compound & space group & theory & remark & energy of formation [eV/atom] \\
\hline
Mo2AuC & R-3m & GGA-PBEsol & - & 0.0 \\
MgCdHg2S4 & P3m1 & GGA-PBEsol & - & -0.6 \\
MgCd₃Zr₄Zn₄ & I4mm & HSE & - & -0.1 \\
BaMgO₂ & Cmcm & GGA-PBEsol & - & -2.6 \\
BiSb₃Se₄Te₂ & Cm & r2SCAN+rVV10 & - & -0.3 \\
MgSnTe₂ & P3m1 & GGA-PBEsol & - & -0.5 \\
ZrIrAuZn & I-4m2 & HSE & - & -0.6 \\
MgGe₃S₂Se₂ & R-3m & GGA-PBEsol & - & -0.5 \\
Y₆Zn₂AlIn₃ & I4mm & GGA-PBEsol & - & -0.5 \\
Sc₂AsPO₆ & R3m & HSE & doubtful: it includes the strain energy of another functional's geometry & -2.6 \\
CaLiScIn & F-43m & SOGGA & - & -0.2 \\
Cs₂WO₂S₂ & C2/c & HSE & - & -1.7 \\